CoAuTe4 in P21/c by GGA-PBEsol -> mean bond length between the Au site and its 6 nearest neighbours 2.835 Å